PbSnSTe in Cm, (010) surface, 10.7 Å film by HSE06 → mean distance to the nearest neighbour 2.750 Å, distance between the film's outermost nuclei 8.965 Å, shortest distance between two atoms 2.429 Å
La2Pd4AgSb3 in P-4m2 by r2SCAN+SOC → density of states within about 0.4 eV of the Fermi level 0.397 states/eV per atom
Mg5CdS6 in C2/m, (010) surface, 5.5 Å film by LDA → electron affinity 4.43 eV
Na2ZnO2 in P21/c, neutral Na vacancy defect (site 2 of 2), 40-atom supercell by DD-RSH-CAM → computed widest gap near the Fermi level 2.581 eV, computed gap between filled and empty levels 2.056 eV, net spin moment of the cell 1 μB, largest spin moment on one atom 0.795 μB
In2AlP3(0 1 0) in Cm, 12.2 Å thick layer by HSE06 → computed smallest direct gap 2.237 eV
ScAlN2 in P2/m, neutral Sc vacancy (site 1 of 2), 24-atom cell, from the pure elements by r2SCAN → defect formation energy 9.27 eV
YZr2Ni9 in R-3m by r2SCAN → bulk modulus 177 GPa
RbSnCl3 (rubidium tin trichloride) in Amm2 by HISS → computed smallest direct gap 1.392 eV, hole mass (harmonic mean over directions) 0.113 m_e
Ti6Ga2C in Fm-3m, Al substituting for Ga, 1 out of 8 by PBEsol → lattice constant a 8.110 Å, mean distance from the doped site to its 12 nearest neighbours 2.878 Å, change in volume per atom 0.282 %
Y2Mn3FeSi4 in P-4m2, Co substituting for Fe, 1 out of 4 by PBEsol → density of states within about 0.4 eV of the Fermi level 0.620 states/eV per atom, spin polarisation near the Fermi level -19.10 %, largest spin moment on one atom 1.993 μB
ordered Al0.5Ga1.5Se3 in Cm by r2SCAN (remark: doubtful) → mean electron mass 0.24 m_e
NbCu2(1 0 0) in I4/mmm, 6.8 Å thick layer by HSE06 (remark: doubtful: it includes the strain energy of another functional's geometry) → surface energy 2.08 J/m2